amorphous InGaZnO4 of low density (4.75 g/cm³), O atom (bonded to 2 In and 2 Zn; 2.88 Å from the defect) at an O vacancy holding two H (charge 0; as two H on metals; the missing O was bonded to 1 In and 3 Zn; nearest metals Zn at 1.9 Å, In at 2.0 Å, Zn at 2.1 Å, Zn at 2.9 Å and Zn at 3.1 Å) by r2SCAN (remark: such values missed their lab check; a learned potential made the glass) -> C_Q (e²qQ/h) of ¹⁷O -3.06 MHz, η (EFG) 0.72
beta-Si3N4 (P63/m), Zr on Si's site by G0W0@r2SCAN + r2SCAN relaxation energies (remark: less sure for a partly filled d or f shell; the host's gap may be too narrow; not converged with the cell's size; not checked against measurements) -> acceptor level (0/-) above E_v 4.91 eV, double acceptor level (-/2-) above E_v 5.48 eV
CH2NC* → CHNC* + H* on Co(0001) by rev-vdW-DF2 (remark: not checked against measurements) -> energy change of the surface reaction, each species adsorbed on its own 0.00 eV
the gas-phase dissociative electron attachment e⁻ + Ni(OMe) → Ni⁻ + OCH3 by B2GP-PLYP-D3(BJ)//ωB97X-D3(BJ) (remark: not checked against measurements; spin-contaminated; an electronic state is unsure) -> 0 K thermochemical limit for the reaction 0.97 eV
a 4-atom Sb cluster on monolayer WSe2, lowest flat-lying form by r2SCAN+rVV10 -> smallest Sb-Sb separation within the cluster 2.77 Å, minimum distance to surface Se atoms 3.67 Å, net atomic charge summed over the cluster, Bader method 0.10 e, μ_spin(cluster), Hirshfeld 0.0 Bohr magnetons, adhesion energy from a single-point free-cluster reference at the supported geometry (positive if bound) 0.69 eV
chlorinated m-HfO2(-111), Cl areal density 9.2 × 10¹⁴ cm⁻², reaction Hf* + Cl* + CH3OH(g) → Hf(OCH3)* + HCl(g) at a top Hf atom (originally bonded to 4 O and 3 Cl), 1.31 nm² surface cell by r2SCAN+rVV10 (remark: not checked against measurements; includes the strain of a crowded layer; may include a rearrangement of the surface) -> ΔE_uptake of the ligand -0.58 eV
Si at the bcc Mo Σ3(110) twist grain boundary, areal solute density 1/0.84 nm⁻² by PBEsol (remark: only its sign in r2SCAN was checked against measurements) -> effect of solute on work of separation, per solute atom, Rice-Wang (positive = cohesion-enhancing, negative = embrittling), ground-state solute site on either fracture surface -0.96 eV
hexagonal NiMg2, r2SCAN-relaxed structure by PBEsol -> ballistic conductance per unit area across the (0001) plane 0.582 ×10¹⁵ S/m², ballistic conductance per unit area across the (10-10) plane 0.468 ×10¹⁵ S/m², ballistic conductance per unit area across the (11-20) plane 0.473 ×10¹⁵ S/m², ballistic conductance per unit area across the (10-11) plane 0.482 ×10¹⁵ S/m²
cubic indium monophosphide (No. 216), H_i–Vac_In pair, charge -2, C3v symmetry, local vibrational mode: the 3rd highest of 3, mostly of atoms other than the defect's H, in a phonon gap by r2SCAN (remark: its lab check passed, but had no case like this) -> harmonic frequency shift on replacing the defect's hydrogen with deuterium -2.2 cm-1, harmonic frequency ratio r = ω(H)/ω(D) for deuterium substitution of the defect's hydrogen 1.010
amorphous SiO2 with 4.1 OH/nm², MoOF4 adsorbed, 1.45 nm² supercell by transition-state theory on ωB97M-V//r2SCAN+rVV10 (remark: not checked against measurements; one patch of a glass that a learned potential made; the slab has a lower form) -> activation energy of non-dissociative desorption at 250 °C (Arrhenius) 0.93 eV, lg(k_des/s⁻¹), molecular desorption, T = 150 °C 6.3, lg(k_des/s⁻¹), molecular desorption, T = 250 °C 8.5, lg(k_des/s⁻¹), molecular desorption, T = 350 °C 9.9, lg(k_des/s⁻¹), molecular desorption, T = 450 °C 10.9
clean (100)-oriented TiN surface, reaction [C5H7O2]* + Mo(NtBu)2(NMe2)2 → NMe2* + [C5H7O2]Mo(NtBu)2(NMe2)* (Mo(NtBu)2(NMe2)2 = bis(tert-butylimido)bis(dimethylamido)molybdenum) at a full inhibitor layer of acetylacetone (enol) (bound by Hacac → C5H7O2* + ½ H2; 3.4 per nm²), less one molecule per cell,, 1.78 nm² supercell by r2SCAN+rVV10 (remark: an unconfirmed saddle) -> reacting Mo···O separation at the transition state 2.12 Å, reacting N···Ti separation at the transition state 2.18 Å, reacting Mo···N separation at the transition state 2.87 Å
the reaction CH3C(C)CH3* → CH3C(C)CH2* + H* on Ru(10-15) by r2SCAN+rVV10//rev-vdW-DF2 (remark: not checked against measurements) -> energy change of the surface reaction, each species adsorbed on its own -0.73 eV
clean Ge(001)-2x1 with its in-plane lattice constant changed by −1.5%, reaction SiHCl3(g) → SiHCl2* + Cl* (dissociative adsorption; the two halves go to the two atoms of one dimer) at whichever two nearby dimer atoms give the lowest path (bare Ge and bare Ge), 2.48 nm² surface cell by HSE06-D3(BJ)//r2SCAN+rVV10 (remark: r2SCAN+rVV10 missed its lab check on barriers) -> activation energy with respect to the adsorbed reactant 0.38 eV, transition-state energy relative to the separated reactants -0.16 eV, reverse barrier height E_b,rev 1.68 eV, overall energy barrier (largest rise from any state to a later one) 0.38 eV
a-In-Zn-O (cation ratio In:Zn = 1:1), O atom (of those within 4 Å) whose 1s level changes most at an O vacancy (charge 0) by r2SCAN with half a core hole (remark: such values missed their lab check; a learned potential made the glass; some sites may ionize in a larger cell; some sites aren't minima in HSE06; some sites include a lasting rearrangement of the glass) -> O K-edge onset shift relative to the same atom without the defect, averaged over 15 sites -0.37 eV, shift of the O K-edge absorption threshold with respect to the same atom in the absence of the defect, minimum across 15 sites -1.02 eV, edge-onset shift ΔE in the O K-edge absorption spectrum versus the same atom in the defect-free host, highest of 15 sites 0.30 eV, standard deviation (1σ) of the O K-edge absorption onset shift over 15 sites 0.32 eV, shift in the O K-edge absorption threshold from that of the same atom with no defect, average of the 5 sites with bonds to 2 indium and 2 zinc atoms -0.50 eV, shift in the O K-edge absorption threshold from that of the same atom with no defect, average of the 5 sites with bonds to 1 indium and 3 zinc atoms -0.05 eV
bare W(100) surface, one impact of a neutral 8 eV He atom, perpendicular impact on a slab at 0 K, lateral offsets of 1.45 Å from an uppermost W and 1.35 Å from W lying 1.5 Å below the top, depth positive below the highest host atom by r2SCAN molecular dynamics (remark: one trajectory, not a mean) -> depth of the incident particle at 18.9 fs 0.02 Å, depth of the incident particle at 24.3 fs 0.53 Å, depth of the incident particle at 56.8 fs 1.57 Å, depth of the incident particle at 87.4 fs -0.32 Å, depth of the incident particle at 102.3 fs -2.17 Å, depth of the incident particle at 111.4 fs -3.40 Å
clean Si(001)-2×1, with one Ge atom just under the site, reaction GeH4(g) → GeH3* + H* (dissociative adsorption) at the two atoms of one dimer (bare Si and bare Si), 2.36 nm² cell by r2SCAN+rVV10 -> transition-state interatomic distance of the Ge–Si bond made in the reaction 2.97 Å, transition-state interatomic distance of the H–Si bond made in the reaction 1.60 Å, TS bond length of the Ge–H bond that is cleaved 1.82 Å, lower bound on ν‡ (imaginary mode, absolute value) 205 cm-1
first-formed intermediate en route to Si-N bond rupture when NH3 attacks Si(NH2)3-N(SiH3)2 (a cluster representing silicon nitride) in water, 3 further explicit waters, etchant at 1 mol/L, associative path; at this point: adduct by ωB97M-V/SMD//B3LYP-D4 -> Wiberg index of the scissile Si–N bond to the leaving group 0.60, intrinsic atomic orbital (IAO) charge on the Si center 1.72 e, partial charge on the leaving nitrogen from intrinsic atomic orbital analysis -1.32 e, bond order (Wiberg) of the new Si–O linkage 0.73
first transition state in the aqueous cleavage of the Si-O bond of Si(OSiH3)2(NH2)-OSiH3 (a cluster model of silicon oxynitride) by acid hydrolysis with H3O⁺, 3 further explicit waters, etchant at 1 mol/L, associative path; at this point: Si-O forms by ωB97M-V/SMD//B3LYP-D4 -> Wiberg index of the scissile Si–O bond to the leaving group 0.75, intrinsic atomic orbital (IAO) charge on the Si center 1.90 e, partial charge on the leaving oxygen from intrinsic atomic orbital analysis -1.01 e, Wiberg bond index of the forming Si–O bond 0.19
gas-phase reaction Zr(N(CH3)2)3Cp → Zr(N(CH3)2)2Cp + N(CH3)2 by RPBE//PBE0-D3(BJ) (remark: not checked against measurements) -> ΔH_298K of reaction 277.6 kJ/mol
amorphous In-Ga-Zn oxide (In:Ga:Zn = 5:1:6), O atom (neighbours Zn at 2.06 Å (which has 4 O), In at 2.09 Å (4 O), In at 2.12 Å (5 O); 2.04 Å from the defect) at an O vacancy (charge +2; the missing O was bonded to 4 In; nearest metals In at 1.8 Å, In at 2.2 Å, In at 2.2 Å, In at 2.8 Å and In at 3.6 Å) by r2SCAN with half a core hole (remark: such values missed their lab check; a learned potential made the glass; includes a lasting rearrangement of the glass) -> O K-edge XAS onset shift vs. the same atom in the defect-free structure -0.95 eV, shift in the center of gravity of the O K-edge absorption relative to the same atom without the defect -0.54 eV
Cp adsorbed on Si-terminated IrSi(011) (axes b < a < c) by rev-vdW-DF2 -> shortest C-Ir distance (adsorbate C, surface Ir) 2.22 Å, shortest C-Si distance (adsorbate C, surface Si) 1.93 Å, longest carbon-carbon bond length in the adsorbate 1.55 Å
cyclo[C(CH3)(O)CHCHCHCH] adsorbed on Rh(211) by rev-vdW-DF2 -> shortest O-Rh distance (adsorbate O, surface Rh) 2.04 Å, shortest C-Rh distance (adsorbate C, surface Rh) 2.14 Å, longest carbon-carbon bond length in the adsorbate 1.54 Å, C-O bond length of the adsorbed species 1.46 Å
diamond cubic elemental silicon (No. 227), point defect Fe_Si, N↑ − N↓ equivalent to 3 μB at q = +1 and 4 μB at q = 0 by HISS (remark: a lower electronic state was found; the spin is unsure; such values missed their lab check) -> reorganization energy in charge state +1, from the optimized geometry of charge state 0 0.08 eV, Huang–Rhys factor on the q = +1 potential energy surface, starting from the q = 0 structure 3.6, effective phonon energy ħΩ in charge state +1, along the +1/0 configuration coordinate 22 meV, reorganization energy in charge state 0, from the optimized geometry of charge state +1 0.09 eV, Huang–Rhys factor on the q = 0 potential energy surface, starting from the q = +1 structure 3.9, effective phonon energy ħΩ in charge state 0, along the +1/0 configuration coordinate 23 meV
PtBaSi (No. 198), r2SCAN-relaxed structure by HSE06 + Boltzmann transport with a constant mean free path (remark: the same calculation in r2SCAN missed its lab check) -> ordinary low-field Hall coefficient R_H at 295 K (negative for electrons) 14.2 ×10⁻¹⁰ m³/C